Calculated properties

cubic perovskite CsMnF3
functional: PBE
elastic Debye temperature: 324.8 K

LuAg2RuO4 [No. 12]
functional: PBE
density: 8.112 g/cm³
mean distance to the nearest neighbour: 2.102 Å
lattice constant a: 12.89 Å
lattice constant b: 3.300 Å
lattice constant c: 5.412 Å
β of the conventional cell: 98.72 °

Mo4S3Se4Te [Cm], +0.8% uniaxial strain along [010]
functional: GFN1-xTB (tight binding)
mean electron effective mass: 0.79 m_e

ordered In0.5Ga0.5P0.5As0.5 [No. 160], (0001)-plane biaxial strain: +1.5%, cell clamped out of plane
functional: PET-MAD-S 1.6 (machine-learned potential)
lowest optical phonon at the zone centre (negative if imaginary): 61.80 cm⁻¹